Compound  Symmetry  Method  Enthalpy of mixing ΔH_mix from the Cc end members KCN5O2 and CsCN5O2 [meV per atom]
triclinic ordered Cs0.5K0.5CN5O2  P1  HSE06  2.137